r2SCAN gives Zr2PdCu (P4/mmm) (-1% uniaxial strain along [110]) a lattice parameter a of 3.317 angstrom, a c-axis length of 6.502 angstrom, a density of 8.183 g cm⁻³, a mean nearest-neighbour distance of 2.829 angstrom, a smallest first-neighbour distance of palladium of 2.872 angstrom and a longest center-to-vertex distance in the Pd coordination polyhedron of 3.317 angstrom.
PBEsol predicts that half-Heusler PbNiTi has an effective mass of electrons of 0.74 m₀.
r²SCAN+D3(BJ) predicts that Ga₂P₂Se₃Te₃ (P2/m, no. 10) has a near-Fermi-level density of states (DOS, window half-width ≈ 0.2 eV) of 0.260 states/eV per atom.
HSE06 gives FeAlAg₂Cl₆I₂ (P1, no. 1) (collinear AFM, moments changing sign from one (010) plane to the next) a computed band gap E_g of 2.50 eV.
r²SCAN+SOC gives Mg3Pd4Ga2 (P-3m1) (-2.4% biaxial strain in the (0001) plane) (remark: doubtful) an energy relative to the unstrained structure of 13.92 meV/atom.
PET-MAD-S 1.6 (machine-learned potential) gives VNa₂CsO₄ (I4̄2m, no. 121) (remark: without LO-TO splitting) a highest optical phonon frequency at Γ of 817 cm^-1.
rVV10 gives C₈H₂F₄S₄ (C2/m, no. 12) (under 4.5 GPa pressure) an effective mass of electrons of 1.75 m₀.
GFN1-xTB (tight binding) predicts that NiCoSi₄ (Pmmn, no. 59) (biaxially strained by -1.5% in the (100) plane) (remark: doubtful: it relaxed to a cell whose proportions differ from the given one's by over 8%) has a volume per atom of 14.3 Å3/atom.